When the (11-20) face of ordered Mg0.2Zn0.8S0.6Te0.4 in R3m (film 4.0 angstroms in thickness) is calculated with HSE06 hybrid DFT, the mean nearest-neighbour distance is 2.370 angstrom, the geometric slab thickness excluding atomic radii is 3.059 angstrom and the smallest interatomic separation is 2.249 angstrom.

When the (100) face of CdCu2S4Si in I-42m (film 10.8 angstroms in thickness) is calculated with HSE06 hybrid DFT, the mean nearest-neighbour distance is 2.189 angstrom, the geometric slab thickness excluding atomic radii is 11.10 angstrom and the smallest interatomic separation is 2.069 angstrom.

We ran HSE06 hybrid DFT on the (110) surface of Ba2MgBi2 in Cmc21 (9.6 Å film) and found that its mean nearest-neighbour distance is 3.090 angstrom, its geometric slab thickness excluding atomic radii is 9.198 angstrom and its smallest interatomic separation is 2.857 angstrom.

We ran r2SCAN meta-GGA on the (10-10) face of AgS2Ta in P63/mmc (film 5.7 angstroms in thickness) and found that its mean nearest-neighbour distance is 2.412 angstrom, its geometric slab thickness excluding atomic radii is 3.700 angstrom and its smallest interatomic separation is 2.381 angstrom.

We ran r2SCAN meta-GGA on the (100) surface of NbW4Mo in C2/m (15.5 Å film) and found that its mean nearest-neighbour distance is 2.662 angstrom, its geometric slab thickness excluding atomic radii is 13.97 angstrom and its smallest interatomic separation is 2.536 angstrom.

When the (101) face of Cr2La3N6 in I4/mmm (film 7.5 angstroms in thickness) is calculated with DFT (PBEsol), the mean nearest-neighbour distance is 2.025 angstrom, the geometric slab thickness excluding atomic radii is 7.038 angstrom and the smallest interatomic separation is 1.672 angstrom.

We ran DFT (PBEsol) on the (010) face of B4Mn in Pnnm (film 16.0 angstroms in thickness) and found that its mean nearest-neighbour distance is 1.756 angstrom, its geometric slab thickness excluding atomic radii is 15.35 angstrom and its smallest interatomic separation is 1.623 angstrom.

When the (010) face of La5NiTe2 in Pbam (film 18.8 angstroms in thickness) is calculated with r2SCAN meta-GGA, the mean nearest-neighbour distance is 2.972 angstrom, the geometric slab thickness excluding atomic radii is 17.60 angstrom and the smallest interatomic separation is 2.599 angstrom.

We ran HSE06 hybrid DFT on the (010) face of ordered K0.5Na0.5C in Pnma (film 5.4 angstroms in thickness) and found that its mean nearest-neighbour distance is 1.967 angstrom, its geometric slab thickness excluding atomic radii is 3.060 angstrom and its smallest interatomic separation is 1.254 angstrom.

We ran r2SCAN meta-GGA on the (10-10) face of Pt2Rh7 in P-31m (film 8.1 angstroms in thickness) and found that its mean nearest-neighbour distance is 2.598 angstrom, its geometric slab thickness excluding atomic radii is 6.656 angstrom and its smallest interatomic separation is 2.549 angstrom.

When the (10-11) surface of Co2Cu2Al in R-3m (6.6 Å film) is calculated with DFT (PBEsol), the mean nearest-neighbour distance is 2.395 angstrom, the geometric slab thickness excluding atomic radii is 5.485 angstrom and the smallest interatomic separation is 2.324 angstrom.

When a nanosheet of BrI2La in Cmcm (2 ML) is calculated with HSE06+D3, the mean nearest-neighbour distance is 3.126 angstrom, the geometric thickness (center to center of the outermost atoms) is 11.33 angstrom and the average interlayer distance d is 7.112 angstrom.

We ran r2SCAN meta-GGA on the (100) face of HfN2Ti2 in Immm (film 4.6 angstroms in thickness) and found that its mean nearest-neighbour distance is 2.063 angstrom, its geometric slab thickness excluding atomic radii is 2.957 angstrom and its smallest interatomic separation is 2.030 angstrom.

We ran r2SCAN meta-GGA on the (100) surface of ZrNb2VN4 in Imm2 (5.9 Å film) and found that its mean nearest-neighbour distance is 2.041 angstrom, its geometric slab thickness excluding atomic radii is 4.604 angstrom and its smallest interatomic separation is 1.930 angstrom.

We ran r2SCAN meta-GGA on the (110) face of AlMoRu in I4mm (film 4.2 angstroms in thickness) and found that its mean nearest-neighbour distance is 2.476 angstrom, its geometric slab thickness excluding atomic radii is 2.395 angstrom and its smallest interatomic separation is 2.456 angstrom.

We ran DFT (PBEsol) on the (100) face of GaGeMn2 in I4mm (film 8.1 angstroms in thickness) (remark: doubtful) and found that its mean nearest-neighbour distance is 2.395 angstrom, its geometric slab thickness excluding atomic radii is 7.160 angstrom and its smallest interatomic separation is 2.299 angstrom.